Q: What does r²SCAN+rVV10 give for Zn2InAsTe2 in Pmn21, no. 31?
A: The energy of formation is -0.5 eV per atom.

Task: estimate the HSE06 result for Ta3O6N in Pa-3, no. 205.
Answer: volume 19 Å³ per atom

Task: estimate the r²SCAN result for Ca2AlTaO6 in R3, no. 146.
Answer: shear modulus 69 GPa and Young's modulus 180 GPa

Task: estimate the r²SCAN+rVV10 result for a (110)-oriented GaAlSe3 surface in Cc, no. 9 (remark: may be polar).
Answer: surface energy 0.6 J/m²